## HfSiO4 [I41/amd], P on Si's site next to interstitial H, in its lowest form at each charge
DD-r2SCAN results
remark: the pair may not be bound; not checked against measurements
Ω_rel for q = +2 with EF at the valence-band maximum: 1.0 Å³
relaxation volume for q = +2, EF at the CBM: 8.8 Å³
dE_f/dε_∥ ((001) biaxial strain, tension positive, charge state +2, EF = E_VBM): -58 meV/%
dE_f/dε for uniaxial stress ∥ [100] (ε > 0 in tension, q = +2, EF = E_VBM, min. over orientations): -60 meV/%
upper limit over orientations of the formation energy vs. tensile strain slope, uniaxial stress along [100], charge +2, Fermi energy at the valence band edge: 5 meV/%